Simulation summary

Formula  System  Functional  Remark  (-1/-2) charge transition level above the VBM of 4H-SiC [eV]  -1/-2 defect level measured down from the conduction-band bottom of 4H-SiC [eV]  ε(-1/-2) − E<sub>VBM</sub>, a-SiO<sub>2</sub> [eV]  CTL (-1/-2) depth below the a-SiO<sub>2</sub> CBM [eV]
interstitially incorporated C close to where the SiO<sub>2</sub> film meets the 4H-SiC(11-20) substrate  0.9 Å into the 4H-SiC from interface 1, bonded to 1 C + 2 Si at charge +2, bonded to 1 C + 3 Si at charge -2  HSE06  one site in one model; one charge is only metastable; a lower state of another sort isn't counted; not converged with the cell's size; this method missed its lab check  3.41  -0.28  5.81  1.66